HSE06 run on trigonal SnCdPbS3 (P3m1), neutral Cd-on-Sn antisite, supercell of 24 atoms finished: calculated widest gap near the Fermi level = 0.757 eV, calculated gap between filled and empty levels = 0.757 eV
LDA run on hexagonal KS (dipotassium disulfide) (P-62m), substitutional P on the S site (site 1 of 2), 1 out of 18 (remark: doubtful: it includes the strain energy of another functional's geometry) finished: substitution energy = 2.12 eV